First-principles data

[PBEsol+SOC] InSn (Pmmn), Zn substituting for In, 25% Zn: electronic density of states near the Fermi level (within about 0.4 eV) = 0.475 states/eV per atom
[r2SCAN+D3(BJ)] SnZnS2 (Cm), sheet, 1 layer: hole effective mass (harmonic mean over directions) = 0.770 m0
[PET-OMat-S (machine-learned potential)] tetragonal Hf₄TaN₄ (I4/m): formation energy = -1.5 eV/atom
[MACE-MPA-0+D3(BJ) (machine-learned potential)] orthorhombic HHgOF (P2₁2₁2₁), Br substitutional on O, 1/8 substitution: ΔE_sub = 1.5 eV
[r²SCAN] orthorhombic Rh₃Ni (110) surface (Pmmm), 4.3 Å thick film: electronic density of states near the Fermi level (within about 0.2 eV) = 1.354 states/eV per atom, spin polarization near the Fermi level = -31.40 %, highest spin moment of any atom = 1.124 μB
[r²SCAN] tetragonal CaMn₄Ge₆ (100) surface (I4̄2m), 9.5 Å thick film (remark: doubtful: it includes the strain energy of another functional's geometry): surface energy γ = 1.0 J/m^2
[GGA-PBEsol] cubic Sm₃AlC (Pm3̄m), Sn substitutional on Al, 1/8 substitution: electronic density of states near the Fermi level (within about 0.4 eV) = 4.282 states/eV per atom, spin polarization near the Fermi level = 77.08 %, cell spin magnetic moment = 133.8 μB, highest spin moment of any atom = 5.296 μB
[LDA] monoclinic Pd₂Te₂SeS (100) surface (P2₁), 18.3 Å thick film: work function = 5.0 eV
[HSE] hexagonal V₂AlN (112̄0) surface (P6₃/mmc), 5.7 Å thick film: work function = 3.8 eV
[HSEsol] tetragonal TaNb₁₄Sb (P4/mmm), neutral Nb monovacancy (site 1 of 5), 32-atom simulation cell: electronic density of states near the Fermi level (within about 0.4 eV) = 0.850 states/eV per atom
[r²SCAN] cubic LiMgPtSb (F4̄3m): electronic density of states near the Fermi level (within about 0.4 eV) = 0.110 states/eV per atom
[rVV10] monoclinic CuSe₂Cl (P2₁/c), free-standing 2D crystal, 5 monolayers: ionization potential = 5.7 eV
[HSE] cubic barium stannate, Ti substitutional on Ba, 1/7 substitution (remark: doubtful: the moment doesn't fit the electron count, so bands are partly filled on this k-mesh): calculated largest energy gap near the Fermi level = 2.240 eV, calculated energy separation between the highest filled and lowest empty states = 0.000 eV, cell spin magnetic moment = 1.749 μB, highest spin moment of any atom = 1.344 μB; vs experiment: undoped BaSnO3 (perovskite, Pm-3m): band gap = 3.1 eV
[WC] rhombohedral Ti₃Pd₄ (R3̄), neutral Ti-on-Pd antisite (14-fold site), 28-atom simulation cell: electronic density of states near the Fermi level (within about 0.4 eV) = 1.172 states/eV per atom
[vdW-DF2] tetragonal V₃P (I4̄), neutral H in an interstitial position, 32-atom supercell, elemental reference states (remark: doubtful: it includes the strain energy of another functional's geometry): formation enthalpy = 0.1 eV
[HSE] hexagonal Zr₃FeAl₃Si₂ (101̄0) surface (P6̄2m), 11.4 Å thick film: work function = 3.6 eV
[r²SCAN] hexagonal HfRh₆SiP₃ (P6̄), neutral Rh monovacancy (11-fold site), 33-atom supercell, elemental reference states: formation enthalpy = 1.8 eV
[MACE-MPA-0+D3(BJ) (machine-learned potential)] monoclinic HfSn₃S₂Se₆ (P2/m), Cl substitutional on S, 1/4 substitution: ΔE_sub = -0.8 eV
[PET-OMat-S (machine-learned potential)] orthorhombic Lu₂PdCu (Pmc2₁): Voigt–Reuss–Hill shear modulus = 30.87 GPa, VRH Young's modulus = 82.64 GPa, highest zone-center phonon frequency of the computed cell = 156.8 cm-1, Voigt-Reuss-Hill Poisson ratio ν_VRH = 0.338, longitudinal acoustic velocity (polycrystalline average) = 3.472 km/s, transverse sound velocity v_t of the polycrystalline aggregate = 1.716 km/s
[HSE] tetragonal Sc₂Zn (100) surface (I4/mmm), 9.8 Å thick film: work function = 3.3 eV
[TPSS] triclinic SnSi₅ (P1), As substitutional on Si (site 8 of 10), 1/30 substitution (remark: doubtful: it includes the strain energy of another functional's geometry): ΔE_sub = 0.5 eV
[GGA-PBEsol] cubic LaCo₂ (Fd3̄m), Al substitutional on Co, 1/16 substitution: ΔE_sub = -0.7 eV
[MACE-MPA-0 (machine-learned potential)] monoclinic CrFe₃Co₈ (Cm): Θ_D (elastic) = 414.8 K
[HSE] monoclinic InGa₄BAs₆ (Pm): E_onset (α = 10 μm⁻¹) = 2.456 eV, R at 589 nm = 33.68 %, n(589 nm) = 3.753, extinction coefficient κ (λ = 589 nm) = 0.215, n(193 nm) = 1.730, extinction coefficient κ (λ = 193 nm) = 2.892